Zn-on-Hf substitutional defect near the amorphous HfO2/amorphous InGaZn4O7 heterointerface, distance to interface 1 = 1.0 Å, in a-HfO2, O coordination number 5 / TASK (remark: one site in one model; a metastable level in HSE06; the glass itself may hold the carrier; involves a charge at which the stack's own anions bond to each other; the same calculation in HSE06 missed its lab check) / E(+2/+1) − EV, with EV of amorphous InGaZn4O7: 0.31 eV / E(+1/0) − EV, with EV of amorphous InGaZn4O7: 0.13 eV / E(0/-1) − EV, with EV of amorphous InGaZn4O7: 0.66 eV
O-vacancy complex with 2 N in place of 2 neighboring O, near the interface between amorphous Al2O3 and the amorphous InGaZn4O7 beneath it, z = 0.1 Å into amorphous Al2O3, with z = 0 at interface 1 / TASK (remark: one site in one model; a metastable level in HSE06; the glass itself may hold the carrier; the defect moves or rebonds away from this site; includes a wider rearrangement of the stack; the same calculation in HSE06 missed its lab check) / E(+1/0) − EV, with EV of amorphous InGaZn4O7: 0.65 eV